Calculated properties

a free-standing (-111) film of 6 cation layers cut from monoclinic (P21/c) ZrO2, with 2 H2O taken up on each face, doped with 1 Ge for Zr per 44 Å² cell, dopants in the second cation layer by LDA on r²SCAN+rVV10 geometries (remark: not checked against measurements; sensitive to the arrangement of H) => ΔE$_{vac}$(doped) − ΔE$_{vac}$(undoped) with ΔE$_{vac}$ taken as dopant-side face minus far face 0.00 eV
vacuum-separated Hf$_{0.5}$Zr$_{0.5}$O$_{2}$ (101) slab containing 6 cation planes and constructed from the tetragonal structure (space group P42/nmc), indexed on a 3.6 × 3.6 × 5.2 Å cell, Hf and Zr in alternate planes, 1×2 cell, bare, doped with 2 La for Hf and 1 O vacancy per 90 Å² cell, dopants in the middle layers by LDA on r²SCAN+rVV10 geometries (remark: not checked against measurements; the doped film is only metastable; its sign can depend on which middle layer the dopants took) => doping-induced change in the vacuum-level step (face with the higher undoped vacuum level minus face with the lower) 0.00 eV
vacuum-separated HfO$_{2}$ (101) slab containing 6 cation planes and constructed from the tetragonal structure (space group P42/nmc), indexed on a 3.6 × 3.6 × 5.2 Å cell, with 2 H2O taken up on each face, doped with 1 Si for Hf per 45 Å² cell, dopants in the outermost cation layer at the face with the lower vacuum level before doping by LDA on r²SCAN+rVV10 geometries (remark: not checked against measurements; includes the doped film's leaving its phase; sensitive to the arrangement of H) => doping-induced change in the vacuum-level step (face with the higher undoped vacuum level minus face with the lower) 1.51 eV
free-standing (111) slab of polar orthorhombic (Pca21) Hf$_{0.5}$Zr$_{0.5}$O$_{2}$ with 6 cation layers, polar axis c, Hf and Zr in alternate planes, 1×2 cell, with 2 × (OH⁻ added on the positive face and H⁺ added on the negative face), doped with 1 Si for Hf per 91 Å² cell, dopants in the outermost cation layer at the polarization's negative face by PBEsol on r²SCAN+rVV10 geometries (remark: not checked against measurements; sensitive to the arrangement of H) => change in E$_{vac}$(positive polar face) − E$_{vac}$(negative polar face) due to doping -0.28 eV
a free-standing (001) film of 6 cation layers cut from polar orthorhombic (Pca21) ZrO2, polar axis c, 1×2 cell, with 2 × (OH⁻ added on the positive face and H⁺ added on the negative face), doped with 1 Zn for Zr and 1 O vacancy per 53 Å² cell, dopants in the middle layers by r²SCAN on r²SCAN+rVV10 geometries (remark: not checked against measurements; the doped film is only metastable; includes a rearrangement of a face; sensitive to the arrangement of H; its sign can depend on which middle layer the dopants took) => change in E$_{vac}$(positive polar face) − E$_{vac}$(negative polar face) due to doping -1.52 eV
vacuum-separated HfO$_{2}$ ($\bar{1}$11) slab containing 6 cation layers and constructed from the monoclinic structure (space group P21/c), with 2 H2O taken up on each face, doped with 2 Al for Hf and 1 O vacancy per 44 Å² cell, dopants in the outermost cation layer by r²SCAN on r²SCAN+rVV10 geometries (remark: not checked against measurements; includes a lasting rearrangement of the host; sensitive to the arrangement of H) => ΔE$_{vac}$(doped) − ΔE$_{vac}$(undoped) with ΔE$_{vac}$ taken as dopant-side face minus far face -0.82 eV
unsupported w-ZnO(0001) film (P6_3mc, 7 cation layers), 2×2 cell, with 2 × (OH⁻ added on the positive face and H⁺ added on the negative face), doped with 1 Mg for Zn per 36 Å² cell, dopants in the middle layers by r²SCAN on r²SCAN+rVV10 geometries (remark: not checked against measurements; sensitive to the arrangement of H; its sign can depend on which middle layer the dopants took) => change in E$_{vac}$(positive polar face) − E$_{vac}$(negative polar face) due to doping 0.02 eV
free-standing (001) slab of polar orthorhombic (Pca21) ZrO$_{2}$ with 6 cation layers, polar axis c, 1×2 cell, with 2 × (OH⁻ added on the positive face and H⁺ added on the negative face), doped with 2 Y for Zr and 1 O vacancy per 53 Å² cell, dopants in the outermost cation layer at the polarization's positive face by PBEsol on r²SCAN+rVV10 geometries (remark: not checked against measurements; includes a lasting rearrangement of the host; sensitive to the arrangement of H) => change in E$_{vac}$(positive polar face) − E$_{vac}$(negative polar face) due to doping 0.15 eV
unsupported w-GaN(0001) film (P6_3mc, 7 cation layers), 2×2 cell, with 3 × (OH⁻ added on the positive face and H⁺ added on the negative face), doped with 1 Y for Ga per 35 Å² cell, dopants in the outermost cation layer at the polarization's positive face by r²SCAN+rVV10 (remark: not checked against measurements; sensitive to the arrangement of H) => change in E$_{vac}$(positive polar face) − E$_{vac}$(negative polar face) due to doping -0.01 eV